Computed values

[DFT-PBEsol] Ti₄BN₂ in Cmcm: volume = 10.8 Å3/atom